Computed values

Ga2Te3Se2 in C2/m
functional: rVV10
remark: doubtful: the cell and its end members may not have kept one structure
energy of mixing from Ga2Se5 and Ga2Te5 in the C2/m structure: 1.819 meV/atom

Ga2TeSe4 in C2/m
functional: LDA
remark: doubtful: the cell and its end members may not have kept one structure
energy of mixing from Ga2Se5 and Ga2Te5 in the C2/m structure: -45.60 meV/atom